TiNiIrAl (space group F-43m), at 8 GPa | PBEsol+DMFT | max. long-lived d moment (PM state) 0.131 μB | largest unscreened (instantaneous) d-shell local moment 1.555 μB | quasiparticle mass enhancement 1/Z 1.255
Na2MnSnTe4 (space group P-4) | PBEsol+DMFT | max. long-lived d moment (PM state) 4.718 μB | largest unscreened (instantaneous) d-shell local moment 4.749 μB
tetragonal ZrCoNiSi2 (space group No. 119), +2% [001] uniaxial strain | PBEsol+DMFT | max. long-lived d moment (PM state) 0.376 μB | largest unscreened (instantaneous) d-shell local moment 1.383 μB | quasiparticle mass enhancement 1/Z 1.454
tetragonal Ti2CO (space group No. 123) | PBEsol+DMFT | max. long-lived d moment (PM state) 0.168 μB | largest unscreened (instantaneous) d-shell local moment 1.511 μB | quasiparticle mass enhancement 1/Z 1.231
monoclinic NbPtGe (space group No. 11) | PBEsol+DMFT | max. long-lived d moment (PM state) 0.082 μB | largest unscreened (instantaneous) d-shell local moment 1.700 μB | quasiparticle mass enhancement 1/Z 1.062
trigonal CrTiSi3C5 (space group No. 156), under biaxial strain of -1% in the (0001) plane | PBEsol+DMFT | max. long-lived d moment (PM state) 1.761 μB | largest unscreened (instantaneous) d-shell local moment 2.399 μB
Pd8Al (space group I4/mmm) | PBEsol+DMFT | max. long-lived d moment (PM state) 0.076 μB | largest unscreened (instantaneous) d-shell local moment 0.701 μB | quasiparticle mass enhancement 1/Z 1.150
TiIrCo2 (space group P4/mmm) | PBEsol+DMFT | max. long-lived d moment (PM state) 0.330 μB | largest unscreened (instantaneous) d-shell local moment 1.588 μB | quasiparticle mass enhancement 1/Z 1.462
tetragonal SrTiSb (space group No. 139), under biaxial strain of -0.5% in the (110) plane | PBEsol+DMFT | max. long-lived d moment (PM state) 0.908 μB | largest unscreened (instantaneous) d-shell local moment 1.865 μB | quasiparticle mass enhancement 1/Z 1.874
orthorhombic Cr3Co (space group No. 47) | PBEsol+DMFT | max. long-lived d moment (PM state) 0.258 μB | largest unscreened (instantaneous) d-shell local moment 2.001 μB | quasiparticle mass enhancement 1/Z 1.389
tetragonal Ti3NbPt2 (space group No. 123) | PBEsol+DMFT | max. long-lived d moment (PM state) 0.206 μB | largest unscreened (instantaneous) d-shell local moment 1.761 μB | quasiparticle mass enhancement 1/Z 1.163
orthorhombic SrPtNi (space group No. 74) | PBEsol+DMFT | max. long-lived d moment (PM state) 0.171 μB | largest unscreened (instantaneous) d-shell local moment 0.969 μB | quasiparticle mass enhancement 1/Z 1.508
HgMn3SeTe3 (space group P3m1), on the lattice of HgZn3SeTe3 | PBEsol+DMFT | max. long-lived d moment (PM state) 4.803 μB | largest unscreened (instantaneous) d-shell local moment 4.824 μB
trigonal TiMnTe4 (space group No. 164), pressure: 1.5 GPa | PBEsol+DMFT | max. long-lived d moment (PM state) 3.010 μB | largest unscreened (instantaneous) d-shell local moment 3.260 μB
tetragonal LaNiO2 (space group No. 123), under biaxial strain of -0.8% in the (001) plane | PBEsol+DMFT | max. long-lived d moment (PM state) 0.707 μB | largest unscreened (instantaneous) d-shell local moment 1.082 μB | quasiparticle mass enhancement 1/Z 8.009
cubic YCo4Ga (space group No. 216), -1% [001] uniaxial strain | PBEsol+DMFT | max. long-lived d moment (PM state) 0.667 μB | largest unscreened (instantaneous) d-shell local moment 1.557 μB | quasiparticle mass enhancement 1/Z 2.143
tetragonal Cu4MnSe4 (space group No. 121), pressure: 8 GPa | PBEsol+DMFT | max. long-lived d moment (PM state) 3.576 μB | largest unscreened (instantaneous) d-shell local moment 3.756 μB
tetragonal WRu2Ir (space group No. 123) | PBEsol+DMFT | max. long-lived d moment (PM state) 0.100 μB | largest unscreened (instantaneous) d-shell local moment 1.540 μB | quasiparticle mass enhancement 1/Z 1.122
triclinic nickel trialuminide (space group No. 2) | PBEsol+DMFT | max. long-lived d moment (PM state) 0.058 μB | largest unscreened (instantaneous) d-shell local moment 0.966 μB | quasiparticle mass enhancement 1/Z 1.109
orthorhombic Mg2Sc2Ni (space group No. 69) | PBEsol+DMFT | max. long-lived d moment (PM state) 0.062 μB | largest unscreened (instantaneous) d-shell local moment 1.018 μB | quasiparticle mass enhancement 1/Z 1.070
B2 ruthenium monosilicide | PBEsol+DMFT | max. long-lived d moment (PM state) 0.048 μB | largest unscreened (instantaneous) d-shell local moment 1.398 μB | quasiparticle mass enhancement 1/Z 1.051
tetragonal Co2HfSi2 (space group No. 139), applied [100]–[001] shear of +2.4% | PBEsol+DMFT | max. long-lived d moment (PM state) 0.119 μB | largest unscreened (instantaneous) d-shell local moment 1.347 μB | quasiparticle mass enhancement 1/Z 1.235
Ta3V3Se4 (space group Amm2) | PBEsol+DMFT | max. long-lived d moment (PM state) 0.442 μB | largest unscreened (instantaneous) d-shell local moment 1.930 μB | quasiparticle mass enhancement 1/Z 1.279
Nb2Cr3Mo (space group R-3m), -0.5% biaxial strain in the (0001) plane | PBEsol+DMFT | max. long-lived d moment (PM state) 0.316 μB | largest unscreened (instantaneous) d-shell local moment 2.021 μB | quasiparticle mass enhancement 1/Z 1.261